Simulation summary

We ran rev-vdW-DF2 on ordered W0.5Mo0.5STe in P3m1, trigonal and found that its mean electron effective mass is 0.53 electron masses.